Computed values

Calculations on substitutional Zn on a top-layer Ti site of the Si/Ti-terminated C54 TiSi2(131) surface (axes a < b < c) with BEEF-vdW on rescaled rev-vdW-DF2 geometries (remark: the same calculation in rev-vdW-DF2 missed its lab check on pure metals) yield a Zn_Ti defect formation energy with chemical potentials from solid Zn and solid Ti of 1.07 eV and a segregation energy E_seg with respect to the same type of site at a depth of 4.6 Å (negative if this site is favoured) of -2.08 eV.

With harmonic transition-state theory on RPBE//rev-vdW-DF2, we obtain for the reaction Cu(cyclo[CH2CH2CHCHCH2CHCHCH])(hfac)* → Cu(hfac)* + cyclo[CH2CH2CHCHCH2CHCHCH]* on Al/Cu-terminated η2-CuAl(001) (axes b < c < a) (hfac: hexafluoroacetylacetonate) (remark: close to its periodic image, so may depend on the cell's size; no saddle, and the path may rise further) a 200 °C forward rate constant, log10(k/s⁻¹) of 11.8, a 300 °C forward rate constant, log10(k/s⁻¹) of 12.0 and a 400 °C forward rate constant, log10(k/s⁻¹) of 12.1.

Calculations on FE PbTiO3 (tetragonal, P4mm, (001) orientation) between the Ni-terminated faces of two NiAl(001) electrodes shorted together (16 cation planes thick, ending in TiO2 below and PbO above, CsCl-type NiAl strained to fit the film, abrupt single-domain model) with RPBE on r2SCAN+rVV10 geometries (remark: not checked against measurements; carriers spilled into the film in r2SCAN+rVV10, so barriers and fields reflect a pinned band edge, not the interface; such voltages were far off in lab checks, mostly with the wrong sign) yield a built-in voltage Vbi (top minus bottom electron barrier, D = 0) of 0.51 V.

With TASK on r2SCAN geometries, we obtain for InN (hexagonal, P63mc) with 6.25% Sn occupancy on the In site (2.0×10²¹ cm⁻³) (periodic array of neutral dopants, at the undoped r2SCAN lattice, no spin-orbit coupling) (remark: not checked against measurements) a Fermi energy above the conduction band edge for jellium doping of the pure host to the same electron density of 2.095 eV.

Calculations on a C atom (bonded to O and Co, and to O of the surface) of intact adsorbed dicobalt hexacarbonyl tert-butylacetylene on bare alpha-Al2O3 (0001) (coverage 0.73 per nm²) with PBEsol ΔSCF on r2SCAN+rVV10 geometries (remark: not checked against measurements; a bond of the surface opens; less sure, as electrons probably drifted into a level that the hole pulls down) yield a core-level C 1s binding-energy shift (relative to C bonded to O and Co in gaseous CCTBA, a mean over 6 such atoms) of -0.02 eV.

Calculations on the reaction Ru(C6H6)(chd)* → Ru(chd)* + C6H6* on Al-terminated RuAl(100) precovered with 14.9 Al per nm² (1.61 nm² cell, chd: 1,3-cyclohexadiene) with rev-vdW-DF2 (remark: this method missed its lab check on clean surfaces' barriers; the barrier may be too high, as the path starts above the reactants' lowest state; the layer is metastable; DFT didn't follow the whole path; the clean surface's value is doubtful) yield a change in transition-state energy from the clean surface, with both energies relative to the gas of -0.16 eV.

Calculations on Cd(Ga)–Al(Ga) in GaN (gallium nitride) (charge 0, spin 1/2, about Cs symmetry, nucleus: Cd with 4 N at 2.14 to 2.26 Å, part of the defect, 2.26 Å from the atom with the most spin) with HSE06 (remark: the isotropic part lacks core polarization) yield a smallest-magnitude principal value of the ¹¹¹Cd hyperfine tensor of 323 MHz, a middle-magnitude eigenvalue of the ¹¹¹Cd hyperfine tensor A of 467 MHz and a largest-magnitude eigenvalue of the ¹¹¹Cd hyperfine tensor A of 468 MHz.

Calculations on Pd substituting for one Si atom at a depth of 1.5 Å in Si-terminated IrSi(011) (axes b < a < c) with r2SCAN+rVV10 on rescaled rev-vdW-DF2 geometries (remark: the same calculation in rev-vdW-DF2 missed its lab check on pure metals; a whole plane shifted sideways, so it may depend on the slab's size) yield a Pd_Si defect formation energy with chemical potentials from solid Pd and solid Si of 2.89 eV.

Calculations on the aqueous cleavage of the In-O bond of In(OH)2(H2O)-OSn(OH)3 (a cluster model of an oxide of In, Ga, Zn or Sn, such as IGZO or ITO) by oxalic acid (3 further explicit waters, etchant at 1 mol/L, a path on which the metal first binds the new group) with r2SCAN-D4/SMD//B3LYP-D4 (remark: this method missed its lab check; includes the metal's uptake of water; the metal may hold too few waters; forms with a further bridge, which can be much lower, were left out) yield a free energy of the pre-reaction complex with respect to the isolated reactants at 25 °C of -69.3 kJ/mol, a Gibbs free energy of the first transition state (In-O bond formation) relative to the separated reactants at 25 °C of -39.0 kJ/mol, a ΔG of the first intermediate (bond unbroken, new non-aqua ligand on the metal) vs. separated reactants at 25 °C of -137.7 kJ/mol, a Gibbs free energy of the second intermediate (bond intact, new non-water ligand on the metal) relative to the separated reactants at 25 °C of -165.0 kJ/mol and a Gibbs free energy of the product complex relative to the separated reactants at 25 °C of -58.0 kJ/mol.

With r2SCAN on HSE06 geometries, we obtain for S on O's site next to Ti on Hf's site in monoclinic HfO2 (P21/c) (charge -1, spin 1/2, on the O site with 3 Hf at a mean 2.08 Å, about C1 symmetry, nucleus: Hf with 6 O at 2.04 to 2.29 Å and 1 S at 2.49 Å, 3.95 Å from the atom with the most spin) an atomic spin population (Voronoi partitioning) of 0.011 electrons.

Calculations on the surface reaction AlCl3(ads) → AlCl2(ads) + Cl(ads) on Al/Rh-terminated RhAl(110) initially covered with 11.9 F adatoms per nm² (1.01 nm² cell) with rev-vdW-DF2 (remark: this method missed its lab check on clean surfaces' barriers; the surface itself rearranges; counts from the reactant's rearranged layer; may include a further rebuilding of the surface; any barrier to entering the layer is left out) yield a TS energy vs. gas-phase reactant of -1.62 eV.

With ωB97X-D3(BJ), we obtain for gaseous SbCl3(NHMe2)⁻ (doublet, anion of: trichloro(dimethylamine)antimony) a largest Cl–Sb–N bond angle of 172 deg.

With G0W0@ωB97X-D3(BJ)//ωB97X-D3(BJ), we obtain for gaseous Rh(thd)(CO)2 (name: dicarbonyl(2,2,6,6-tetramethyl-3,5-heptanedionato)rhodium) (remark: not checked against measurements) an ionisation energy of occupied level 1, counted from the highest, degenerate levels grouped of 8.2 eV, an ionisation energy of occupied level 2, counted from the highest, degenerate levels grouped of 8.4 eV, an ionisation energy of occupied level 3, counted from the highest, degenerate levels grouped of 9.1 eV, an ionisation energy of occupied level 4, counted from the highest, degenerate levels grouped of 9.5 eV, an ionisation energy of occupied level 5, counted from the highest, degenerate levels grouped of 9.8 eV and an ionisation energy of occupied level 6, counted from the highest, degenerate levels grouped of 9.8 eV.

Calculations on B_C at a C dangling-bond site backed by three Si atoms near the SiO2/4H-SiC{0001} interface (1.0 Å into the 4H-SiC from interface 2, the C face, (000-1), of 4H-SiC against SiO2) with TASK (remark: one site in one model; one charge is only metastable; the same calculation in HSE06 missed its lab check) yield a (-1/-2) charge transition level above the VBM of 4H-SiC of 3.45 eV.

With r2SCAN, we obtain for Ge-doped GaP (F-43m, 6.25% of Ga sites substituted, 1.5×10²¹ cm⁻³) (periodic array of neutral dopants, at the undoped r2SCAN lattice, no spin-orbit coupling) (remark: not checked against measurements; the sampled k-points may miss some valleys) a Fermi energy above the conduction band edge for jellium doping of the pure host to the same electron density of 0.313 eV.

Calculations on Sc(Al)–Hf(Al) in AlN (aluminum nitride) (in its lowest form at each charge) with HSE06 (remark: not checked against measurements) yield a min eig(Pij), elastic dipole tensor, q = -1, EF − E_VBM = 0 (positive for expansion) of 6.9 eV, a middle principal elastic dipole moment at charge -1, Fermi level at VBM (sign convention: positive expands the crystal) of 31.7 eV and a largest elastic dipole eigenvalue at charge -1, Fermi energy at the valence-band maximum (positive if the lattice expands) of 31.8 eV.

Calculations on the reaction Ni(Me-amd)2* → Ni(CH3NC(CH3)NCH2)(Me-amd)* + H* on Al/Ni-terminated NiAl(110) precovered with 12.2 Al per nm² (1.64 nm² cell, Me-amd: N,N'-dimethylacetamidinate) with optB88-vdW//rev-vdW-DF2 (remark: the same calculation in rev-vdW-DF2 missed its lab check on clean surfaces' barriers; the surface itself rearranges) yield a TS energy vs. gas-phase reactant of -3.21 eV.

With r2SCAN+rVV10 in VASP, we obtain for ZrCl4 adsorbed on a bare GaP(110) slab (coverage 0.80 per nm², intact) (remark: this method missed its lab check) a ΔE_ads (negative means binding) of -1.50 eV.

With r2SCAN, we obtain for an O atom (bonded to 1 In and 2 Ga; 2.74 Å from the defect) at an O vacancy with one H 2.3 Å away (charge -1; as H on metal; the missing O was bonded to 1 In, 2 Ga and 1 Zn; the metals nearest to the vacant site are Ga at 1.6 Å, In at 1.7 Å, Ga at 2.5 Å, Zn at 2.6 Å and In at 3.7 Å) in In-Ga-Zn oxide (amorphous, 1:2:1 metal atomic ratio) (remark: such values missed their lab check; a learned potential made the glass; metals trap two of the electrons, and in HSE06 such forms are almost never as stable as charge +1) a ¹⁷O quadrupole coupling C_Q (eQV_zz/h) of 4.92 MHz and a quadrupolar asymmetry parameter ηQ of 0.58.

Calculations on Ta2/H-Si(111), with one H on every top Si atom (lowest form found, including any reaction with the surface) with PBEsol (remark: the same calculation in r2SCAN+rVV10 missed its lab check; it reacts with the surface, and a lower structure may well be missing) yield an energy gain per atom on clustering of isolated adatoms (positive if clustering is favourable) of 0.51 eV.

Calculations on Mg at the coincidence interface between Rh(111) and bilayer graphene (one solute atom per 0.81 nm², matched at 13:16 surface cells, rotated by 13.9°, graphene strained by -1.6% and -1.6%) with RPBE+D4 (remark: the same calculation in r2SCAN missed its lab check; an idealized interface, with no sites tried inside the graphene; its dispersion energy is unsure; its electronic state is unsure) yield a free-surface minus interface segregation energy per solute atom (Rice-Wang, negative = embrittling), with the solute on the Rh fracture surface of -0.23 eV.

Calculations on tungsten interstitial in amorphous Al3O3N (charge +3, mean over cells) with r2SCAN (remark: not checked against measurements; a learned potential made the glass; an electronic state is unsure) yield an effective migration barrier over 10 Å, measured from the lowest site of 5.14 eV.

Calculations on the Ti adatom on freestanding monolayer 2H-WSe2 under 2% biaxial tensile strain with HSE06 (remark: such sites, shapes and spins missed their lab check) yield a M_tot (spin only, q = +2) of 2 μ_B, a nearest-neighbor Ti–Se distance in charge state +2 of 2.55 Å, a vertical height of Ti above the outermost atomic layer of the monolayer, charge state +2 of 1.56 Å, a net atomic charge of Ti from Bader analysis, charge state +2 of 1.35 e, a M_tot (spin only, q = +1) of 3 μ_B and a nearest-neighbor Ti–Se distance in charge state +1 of 2.60 Å.

Calculations on Ta on C's site in 4H-SiC (P63mc) (4H polytype, quasi-cubic (k) C site, charge +3, Ta relaxed off the site, like an interstitial beside a vacancy) with PBEsol (remark: from a small supercell, whose images affect the defect strongly) yield an interatomic distance between Ta and the closest of the carbon atoms neighboring it or its unrelaxed position of 2.10 Å, a Ta–C bond-stretching force constant (closest C atom among the neighbours of Ta and of its original site) of 13.1 eV/Å², an interatomic distance from Ta to each of its 2nd to 3rd nearest C among the neighbours of Ta and of its original site of 2.12 Å, a spring constant for stretching between tantalum and each of the 2nd through 3rd closest carbon atoms adjacent to it or to its initial position of 11.7 eV/Å², a Ta–Si distance for the 2 nearest Si atoms among the neighbors of Ta and of its initial site of 2.34 Å and a Ta–Si stretching force constant for the 2 nearest Si atoms among the neighbors of Ta and of its initial site of 17.5 eV/Å².